Computed values

Q: What does DFT-r2SCAN give for Na_Mo in Mo3Si (Pm-3n, cubic) (remark: not checked against measurements)?
A: The heat of solution of sodium (references: bulk Na and bulk Mo) is 3.36 eV.

Task: estimate the RPBE on rescaled r2SCAN geometries result for P bound to the Si vacancy in Ni3Si (Pm-3m, cubic) (P next to 12 Ni, including the vacancy's formation, P taken from P2 gas, removed Si referred to the pure element) (remark: not checked against measurements).
Answer: solution energy E_sol excluding zero-point energy 0.03 eV and dissolution energy with r2SCAN zero-point correction 0.05 eV

Q: What does HSE06 on r2SCAN geometries give for an added Ir atom in a-GeO2 (charge +3, Fermi level at mid-gap, mean over cells' lowest sites) (remark: not checked against measurements; a learned potential made the glass)?
A: The solution energy referenced to the isolated Ir atom is -2.30 eV.

Q: What does RPBE on r2SCAN geometries give for Pd on Si's site in WSi2 (I4/mmm) (remark: not checked against measurements; may not be converged with the cell's size)?
A: The heat of solution of palladium (references: bulk Pd and bulk Si) is 1.63 eV.

Q: What does HSE06 on r2SCAN geometries give for one additional Ni atom in an amorphous SiOₓ network with x = 1.5 (charge 0, mean over cells' lowest sites) (remark: not checked against measurements; the glass is a bond-switching model)?
A: The solution energy referenced to the isolated Ni atom is -1.86 eV.

Q: What does DFT-r2SCAN give for an extra Ru atom in amorphous TeO2 (charge +4, Fermi level at mid-gap, mean over cells' lowest sites) (remark: not checked against measurements; a learned potential made the glass)?
A: The incorporation energy with respect to bulk Ru is 2.06 eV and the solution energy referenced to the isolated Ru atom is -4.21 eV.

Task: estimate the PBEsol on r2SCAN geometries result for an added Ru atom in a-ZrSiO4 (charge +2, Fermi level at mid-gap, mean over cells' lowest sites) (remark: not checked against measurements; a learned potential made the glass; this method may prefer other sites).
Answer: incorporation energy with respect to bulk Ru 3.55 eV and solution energy referenced to the isolated Ru atom -4.22 eV

Q: What does RPBE on r2SCAN geometries give for Fe_Rh in RhAl (Pm-3m, cubic) (remark: not checked against measurements)?
A: The heat of solution of iron (references: bulk Fe and bulk Rh) is 1.34 eV.

Task: estimate the DFT-r2SCAN result for Ir on Ta's site in Ta2C (P-3m1) (remark: not checked against measurements).
Answer: heat of solution of iridium (references: bulk Ir and bulk Ta) 2.03 eV

Q: What does DFT-r2SCAN give for Rh_i in MoN (Pnma, orthorhombic) (remark: not checked against measurements; the perfect host can distort, which makes this less sure)?
A: The heat of solution of Rh from bulk rhodium is 7.60 eV.

Q: What does r2SCAN+rVV10 on rescaled r2SCAN geometries give for Ar bound to the Si vacancy in TiSi (Pnma, orthorhombic) (Ar next to 5 Ti and 2 Si, including the vacancy's formation, Ar taken from Ar gas, removed Si referred to the pure element) (remark: not checked against measurements)?
A: The solution energy E_sol excluding zero-point energy is 7.14 eV and the dissolution energy with r2SCAN zero-point correction is 7.18 eV.

Q: What does r2SCAN+rVV10 on rescaled r2SCAN geometries give for I_i in TaC (Fm-3m, cubic) (most stable site, I takes a site of C and pushes that atom out, I next to 6 Ta and 12 C, host C displaced off the lattice sites, I taken from HI with release of H2) (remark: not checked against measurements; the small cell strains the interstitial, raising its energy)?
A: The solution energy E_sol excluding zero-point energy is 14.13 eV and the dissolution energy with r2SCAN zero-point correction is 14.16 eV.

Q: What does optB86b-vdW on r2SCAN geometries give for In_C in Ti2AlC (P63/mmc, hexagonal) (remark: not checked against measurements)?
A: The dissolution energy of In with bulk In and diamond as reference states is 7.63 eV.

Q: What does PBEsol on r2SCAN geometries give for an added Zn atom in a-Cu50Zr50 (relaxed from the largest voids, mean over sites) (remark: not checked against measurements; a learned potential made the glass)?
A: The incorporation energy with respect to bulk Zn is 0.01 eV.

Q: What does optB86b-vdW on r2SCAN geometries give for Rh_Ni in Ni2Si (Pnma, orthorhombic) (the lowest of the inequivalent sites, rich limits set by the pure elements or spontaneous vacancies, ignoring other compounds) (remark: not checked against measurements)?
A: The dissolution energy of Rh from bulk Rh (Ni-rich) is -0.32 eV and the dissolution energy of Rh from bulk Rh (Si-rich) is -1.13 eV.

Q: What does DFT-r2SCAN give for an extra Si atom in amorphous Hf41Si11N48 (relaxed from the largest voids, mean over sites) (remark: not checked against measurements; a learned potential made the glass)?
A: The incorporation energy with respect to bulk Si is 0.93 eV.

Q: What does optB86b-vdW on r2SCAN geometries give for K_Si in IrSi (Pnma, orthorhombic) (remark: not checked against measurements; may not be converged with the cell's size)?
A: The heat of solution of potassium (references: bulk K and bulk Si) is 5.66 eV.

Task: estimate the DFT-r2SCAN result for Ni on C's site in MoC (P-6m2) (rich limits set by the pure elements or spontaneous vacancies, ignoring other compounds) (remark: not checked against measurements).
Answer: dissolution energy of Ni from bulk Ni (Mo-rich) 4.39 eV and dissolution energy of Ni from bulk Ni (C-rich) 4.82 eV

Task: estimate the optB86b-vdW on r2SCAN geometries result for interstitial Na in TaB2 (P6/mmm) (remark: not checked against measurements; it pushes an atom of B off its site).
Answer: heat of solution of Na from bulk sodium 11.38 eV

Q: What does DFT-r2SCAN give for Nb on Al's site in CuAl2 (I4/mcm) (rich limits set by the pure elements or spontaneous vacancies, ignoring other compounds) (remark: not checked against measurements)?
A: The dissolution energy of Nb from bulk Nb (Cu-rich) is -0.16 eV and the dissolution energy of Nb from bulk Nb (Al-rich) is 0.08 eV.

Q: What does RPBE on r2SCAN geometries give for Pd_N in Ti2CN (I41/amd, tetragonal) (an ordered alloy) (remark: not checked against measurements)?
A: The solution energy of Pd relative to bulk Pd and N2 is 5.64 eV.

Task: estimate the r2SCAN+rVV10 on r2SCAN geometries result for Fe_i in CDO (SiCOH), CH3/Si = 2/3 (charge 0, mean over cells' lowest sites) (remark: not checked against measurements; the glass is a bond-switching model).
Answer: incorporation energy with respect to bulk Fe 3.39 eV and solution energy referenced to the isolated Fe atom -1.49 eV

Q: What does PBEsol on r2SCAN geometries give for Ir on Sc's site in ScAl (Pm-3m) (rich limits set by the pure elements or spontaneous vacancies, ignoring other compounds) (remark: not checked against measurements; may not be converged with the cell's size)?
A: The dissolution energy of Ir from bulk Ir (Sc-rich) is -0.04 eV and the dissolution energy of Ir from bulk Ir (Al-rich) is -0.97 eV.

Task: estimate the PBEsol on r2SCAN geometries result for an extra W atom in borosilicate glass with four B to 15 Si (charge 0, mean over cells' lowest sites) (remark: not checked against measurements; the glass is a bond-switching model).
Answer: incorporation energy with respect to bulk W 5.69 eV and solution energy referenced to the isolated W atom -3.46 eV